{"compound": "HfWTi2O8", "space_group": "P-4m2", "method": "PBEsol", "D(E) averaged from about 0.4 eV below to about 0.4 eV above E_F [states/eV per atom]": 0.233}
{"compound": "orthorhombic Sr2Pd4Zn5", "space_group": "Fmmm", "method": "r2SCAN", "D(E) averaged from about 0.4 eV below to about 0.4 eV above E_F [states/eV per atom]": 0.338}
{"compound": "Mg2RhAl3", "space_group": "P63/mmc", "method": "PBEsol", "D(E) averaged from about 0.4 eV below to about 0.4 eV above E_F [states/eV per atom]": 0.386, "polycrystalline shear modulus in the Voigt-Reuss-Hill approximation [GPa]": 50.41, "VRH Young's modulus [GPa]": 128.7, "elastic constant C11 [GPa]": 152.8, "elastic constant C12 [GPa]": 64.79, "elastic constant C13 [GPa]": 60.89}
{"compound": "Ca2Zn4Ga3Si", "space_group": "P-4m2", "system": "Ag substituting for Zn (site 3 of 3), 1 in 12", "method": "HISS", "remark": "doubtful", "D(E) averaged from about 0.4 eV below to about 0.4 eV above E_F [states/eV per atom]": 0.261}
{"compound": "Cu2Sb2S5", "system": "Sn substituting for Sb in a sheet, 1 in 8", "method": "r2SCAN+D3(BJ)-ATM", "remark": "doubtful: the cells may differ in a second way, such as a distortion that only some of them made, so their differences needn't come from the stated change", "D(E) averaged from about 0.4 eV below to about 0.4 eV above E_F [states/eV per atom]": 0.490}
{"compound": "Nb2W5Mo5", "space_group": "C2/m", "system": "Re substituting for W (next to 3 Mo, 2 Nb and 3 W), 6.67% Re", "method": "HISS", "D(E) averaged from about 0.4 eV below to about 0.4 eV above E_F [states/eV per atom]": 0.332}
{"compound": "tetragonal Pt2NiGa", "space_group": "P4/mmm", "system": "Zn_Pt, 1 out of 16", "method": "SG4", "D(E) averaged from about 0.4 eV below to about 0.4 eV above E_F [states/eV per atom]": 0.756}
{"compound": "La3Fe5O12", "space_group": "Ia-3d", "system": "Ba substituting for La, 1 in 12", "method": "PBEsol", "D(E) averaged from about 0.4 eV below to about 0.4 eV above E_F [states/eV per atom]": 0.425, "spin polarization around the Fermi energy [%]": -88.21, "total spin magnetic moment of the cell [μ_B]": 69, "maximum site-projected spin moment [μ_B]": 3.376}
{"compound": "tetragonal HfRhPtAl", "space_group": "I-4m2", "system": "Ga_Al, 1 out of 8", "method": "HSE06", "D(E) averaged from about 0.4 eV below to about 0.4 eV above E_F [states/eV per atom]": 0.153}
{"compound": "tetragonal ordered W0.5Mo0.5Pt", "space_group": "P4/mmm", "system": "neutral V_Mo, periodic cell with 32 atoms", "method": "PBEsol", "remark": "doubtful: the average over energy may be far from the value at the Fermi level itself, and can even change the other way", "D(E) averaged from about 0.4 eV below to about 0.4 eV above E_F [states/eV per atom]": 0.767}
{"compound": "tetragonal Y2IrPt3Al4", "space_group": "P-4m2", "method": "r2SCAN+SOC", "D(E) averaged from about 0.4 eV below to about 0.4 eV above E_F [states/eV per atom]": 0.491}
{"compound": "tetragonal Zr2CuAs4", "space_group": "P-4m2", "method": "LDA", "D(E) averaged from about 0.4 eV below to about 0.4 eV above E_F [states/eV per atom]": 0.266}
{"compound": "monoclinic Zr5C4N", "space_group": "C2/m", "system": "neutral V_Zr (site 3 of 3), periodic cell with 30 atoms", "method": "r2SCAN", "D(E) averaged from about 0.4 eV below to about 0.4 eV above E_F [states/eV per atom]": 0.258}
{"compound": "tetragonal La2Pd4Ge3As", "space_group": "P4mm", "method": "r2SCAN+SOC", "D(E) averaged from about 0.4 eV below to about 0.4 eV above E_F [states/eV per atom]": 0.482}
{"compound": "Pt8Au", "space_group": "I4/mmm", "system": "Pd substituting for Pt (next to 1 Au and 11 Pt), 1 in 24", "method": "r2SCAN", "D(E) averaged from about 0.4 eV below to about 0.4 eV above E_F [states/eV per atom]": 1.421}
{"compound": "tetragonal Mg2Pd5PtB", "space_group": "I4mm", "method": "r2SCAN", "D(E) averaged from about 0.4 eV below to about 0.4 eV above E_F [states/eV per atom]": 0.467, "ΔE_mix vs. Fm-3m Mg2Pt6B and Fm-3m Mg2Pd6B [meV/atom]": -11.18}
{"compound": "monoclinic Sn2PtSe6", "space_group": "C2/m", "system": "P_Se (next to 1 Pt and 2 Sn), 1 out of 18", "method": "rVV10", "D(E) averaged from about 0.4 eV below to about 0.4 eV above E_F [states/eV per atom]": 0.252}
{"compound": "orthorhombic Sc4B7C", "space_group": "Cmmm", "system": "dopants close together", "method": "HSE06", "D(E) averaged from about 0.4 eV below to about 0.4 eV above E_F [states/eV per atom]": 0.210}
{"compound": "tetragonal TiNi2Al3", "space_group": "P4/mmm", "system": "Mn_Ti, 1 out of 4", "method": "HSE06", "D(E) averaged from about 0.4 eV below to about 0.4 eV above E_F [states/eV per atom]": 0.306, "spin polarization around the Fermi energy [%]": 0.38, "total spin magnetic moment of the cell [μ_B]": 3.599, "maximum site-projected spin moment [μ_B]": 3.964}
{"compound": "CdSe", "space_group": "Fm-3m", "system": "S substituting for Se, 1 in 27", "method": "PBEsol", "D(E) averaged from about 0.4 eV below to about 0.4 eV above E_F [states/eV per atom]": 0.283}
{"compound": "orthorhombic Ca5Ag2Al", "space_group": "Fmmm", "method": "HSE06", "D(E) averaged from about 0.4 eV below to about 0.4 eV above E_F [states/eV per atom]": 0.532}
{"compound": "Ni5AgAu2In16", "space_group": "I222", "method": "PBEsol", "D(E) averaged from about 0.4 eV below to about 0.4 eV above E_F [states/eV per atom]": 0.444, "ΔE_mix vs. Ibam Ag3AuIn8 and Ibam Ni3AuIn8 [meV/atom]": 5.096}
{"compound": "tetragonal La2MnIr3P4", "space_group": "P-4m2", "system": "Ti_Mn, 1 out of 4", "method": "r2SCAN+rVV10", "D(E) averaged from about 0.4 eV below to about 0.4 eV above E_F [states/eV per atom]": 0.376, "spin polarization around the Fermi energy [%]": 7.68, "total spin magnetic moment of the cell [μ_B]": 10.91, "maximum site-projected spin moment [μ_B]": 3.747}
{"compound": "CsCl-type TiRu", "system": "Na_Ti, 1 out of 16", "method": "GAM", "D(E) averaged from about 0.4 eV below to about 0.4 eV above E_F [states/eV per atom]": 0.366}